Simulation summary

LiNi2Si in Fm-3m / LAK (remark: not checked against measurements) / product of bulk resistivity and electron mean free path, ρ₀λ, for constant mean free path 6.37 ×10⁻¹⁶ Ω m²
La3 Tl5 in Cmcm, geometry optimized at the r²SCAN level, axis convention b < a < c / r2SCAN+SOC / ρ₀λ product along a (constant mean free path approximation) 37.3 ×10⁻¹⁶ Ω m² / ρ₀λ product along b (constant mean free path approximation) 39.3 ×10⁻¹⁶ Ω m² / ρ₀λ product along c (constant mean free path approximation) 41.2 ×10⁻¹⁶ Ω m² / ρ$_{0λ}$ from the directionally averaged conductivity in the constant-mean-free-path approximation 39.2 ×10⁻¹⁶ Ω m²
Ru2 Sc1 in P6$_{3}$/mmc / DFT (PBEsol) (remark: not checked against measurements) / ρ₀λ product along a (constant mean free path approximation) 13.3 ×10⁻¹⁶ Ω m² / ρ₀λ product along c (constant mean free path approximation) 6.33 ×10⁻¹⁶ Ω m² / direction-averaged ρ₀λ product (constant mean free path approximation) 9.71 ×10⁻¹⁶ Ω m²
Chevrel-phase Mo$_{3}$S$_{4}$, DFT-r2SCAN optimised crystal structure / LAK / ρ₀λ product along a (constant mean free path approximation) 40.1 ×10⁻¹⁶ Ω m² / ρ₀λ product along c (constant mean free path approximation) 33.5 ×10⁻¹⁶ Ω m² / ρ$_{0λ}$ from the directionally averaged conductivity in the constant-mean-free-path approximation 37.6 ×10⁻¹⁶ Ω m²
6R-calcium disilicide in R$\bar{3}$m / TASK (remark: not checked against measurements) / ρ₀λ product along a (constant mean free path approximation) 42.3 ×10⁻¹⁶ Ω m² / ρ₀λ product along c (constant mean free path approximation) 95.0 ×10⁻¹⁶ Ω m² / direction-averaged ρ₀λ product (constant mean free path approximation) 51.9 ×10⁻¹⁶ Ω m²
Ca1 Pd1 Sn2 in Cmcm, r2SCAN cell and atomic positions, with b > c > a / r2SCAN+SOC / ρ₀λ product along a (constant mean free path approximation) 20.6 ×10⁻¹⁶ Ω m² / ρ₀λ product along b (constant mean free path approximation) 19.5 ×10⁻¹⁶ Ω m² / ρ₀λ product along c (constant mean free path approximation) 15.6 ×10⁻¹⁶ Ω m² / ρ$_{0λ}$ from the directionally averaged conductivity in the constant-mean-free-path approximation 18.3 ×10⁻¹⁶ Ω m²
BaAg5 in P6/mmm, r2SCAN structure / LAK / ρ₀λ product along a (constant mean free path approximation) 22.7 ×10⁻¹⁶ Ω m² / ρ₀λ product along c (constant mean free path approximation) 8.98 ×10⁻¹⁶ Ω m² / ρ$_{0λ}$ from the directionally averaged conductivity in the constant-mean-free-path approximation 15.0 ×10⁻¹⁶ Ω m²
beta-ZrSi in Cmcm, r2SCAN structure, axes c < a < b / LAK / ρ₀λ product along a (constant mean free path approximation) 26.1 ×10⁻¹⁶ Ω m² / ρ₀λ product along b (constant mean free path approximation) 23.8 ×10⁻¹⁶ Ω m² / ρ₀λ product along c (constant mean free path approximation) 20.8 ×10⁻¹⁶ Ω m² / ρ$_{0λ}$ from the directionally averaged conductivity in the constant-mean-free-path approximation 23.4 ×10⁻¹⁶ Ω m²
CaZn5 in P6/mmm / r2SCAN+SOC (remark: not checked against measurements) / ρ₀λ product along a (constant mean free path approximation) 12.5 ×10⁻¹⁶ Ω m² / ρ₀λ product along c (constant mean free path approximation) 11.1 ×10⁻¹⁶ Ω m² / direction-averaged ρ₀λ product (constant mean free path approximation) 12.0 ×10⁻¹⁶ Ω m²
Al5 Mo1 in P6$_{3}$22, DFT-r2SCAN optimised crystal structure / DFT (PBEsol) / ρ₀λ product along a (constant mean free path approximation) 23.7 ×10⁻¹⁶ Ω m² / ρ₀λ product along c (constant mean free path approximation) 29.6 ×10⁻¹⁶ Ω m² / ρ$_{0λ}$ from the directionally averaged conductivity in the constant-mean-free-path approximation 25.4 ×10⁻¹⁶ Ω m²
As1 Ir1 La1 in I4$_{1}$md, DFT-r2SCAN optimised crystal structure / LAK / ρ₀λ product along a (constant mean free path approximation) 19.5 ×10⁻¹⁶ Ω m² / ρ₀λ product along c (constant mean free path approximation) 28.9 ×10⁻¹⁶ Ω m² / ρ$_{0λ}$ from the directionally averaged conductivity in the constant-mean-free-path approximation 21.8 ×10⁻¹⁶ Ω m²
NiAs-type platinum monobismuthide in P6$_{3}$/mmc / r2SCAN meta-GGA (remark: not checked against measurements) / ρ₀λ product along a (constant mean free path approximation) 9.00 ×10⁻¹⁶ Ω m² / ρ₀λ product along c (constant mean free path approximation) 12.4 ×10⁻¹⁶ Ω m² / direction-averaged ρ₀λ product (constant mean free path approximation) 9.91 ×10⁻¹⁶ Ω m²
Ge7 Ir3 in Im$\bar{3}$m, DFT-r2SCAN optimised crystal structure / r2SCAN+SOC / product of bulk resistivity and electron mean free path, ρ₀λ, for constant mean free path 90.4 ×10⁻¹⁶ Ω m²
LaRh3Ga2 in P6/mmm, r2SCAN structure / r2SCAN+SOC / ρ₀λ product along a (constant mean free path approximation) 24.1 ×10⁻¹⁶ Ω m² / ρ₀λ product along c (constant mean free path approximation) 5.66 ×10⁻¹⁶ Ω m² / ρ$_{0λ}$ from the directionally averaged conductivity in the constant-mean-free-path approximation 11.6 ×10⁻¹⁶ Ω m²
C14 YOs$_{2}$, DFT-r2SCAN optimised crystal structure / LAK / ρ₀λ product along a (constant mean free path approximation) 12.7 ×10⁻¹⁶ Ω m² / ρ₀λ product along c (constant mean free path approximation) 8.03 ×10⁻¹⁶ Ω m² / ρ$_{0λ}$ from the directionally averaged conductivity in the constant-mean-free-path approximation 10.6 ×10⁻¹⁶ Ω m²
ZrNi2 in Fd-3m, r2SCAN structure / r2SCAN meta-GGA (remark: the lattice has imaginary phonons at 295 K in one or more functionals) / product of bulk resistivity and electron mean free path, ρ₀λ, for constant mean free path 10.7 ×10⁻¹⁶ Ω m²